{"compound": "TaWSi₄", "space_group": "C2/m", "system": "-1.5% [100] uniaxial strain", "method": "SevenNet-l3i5 (machine-learned potential)", "E_strain [meV/atom]": 2.993, "uniaxial stress (+ tensile, − compressive) [GPa]": -4.565}
{"compound": "TiVW2N2", "space_group": "C222", "method": "r2SCAN meta-GGA", "formation energy [eV per atom]": -0.7}
{"compound": "Hf₇Nb₂", "space_group": "P6̄m2", "method": "PET-MAD-S 1.6 (machine-learned potential)", "formation energy [eV per atom]": 0.1}
{"compound": "CsRbAu2O4", "space_group": "Amm2", "method": "MACE-MPA-0+D3(BJ) (machine-learned potential)", "remark": "doubtful: it relaxed to a cell whose proportions differ from the given one's by over 8%", "volume per atom [Å³/atom]": 23}
{"compound": "Sr2ZrTiO6", "space_group": "Amm2", "method": "MACE-MPA-0 (machine-learned potential)", "B0 [GPa]": 123}
{"compound": "Na₂Ca₂AsSb", "space_group": "P4mm", "method": "GGA-PBEsol", "remark": "doubtful", "hole effective mass mh* harmonically averaged over directions [m0]": 1.646}
{"compound": "Zn₅S₃SeTe", "space_group": "Imm2", "method": "BLYP", "theoretical VBM–CBM gap [eV]": 1.1}
{"compound": "MgZnSi₂O₆", "space_group": "R3", "method": "SevenNet-0 (machine-learned potential)", "volume per atom [Å³/atom]": 9}
{"compound": "ScInN₂", "space_group": "R3̄m", "system": "(0001) plane strained biaxially by +0.8%", "method": "PW91", "E_strain [meV/atom]": 2.013, "average in-plane stress (tensile positive) [GPa]": 3.205}
{"compound": "NdYLu2O6", "space_group": "R32", "method": "SevenNet-l3i5+D3(BJ) (machine-learned potential)", "volume per atom [Å³/atom]": 14}
{"compound": "ZrSi2O6", "space_group": "C2", "method": "GGA-PBEsol", "remark": "without LO-TO splitting", "ω_max(Γ) [cm^-1]": 1065}
{"compound": "wurtzite indium arsenide", "space_group": "P6₃mc", "system": "strained +1.5% in shear between [11̄00] and [112̄0]", "method": "GFN1-xTB (tight binding)", "lowest zone-center optical phonon frequency (negative if imaginary) [cm^-1]": 13.51}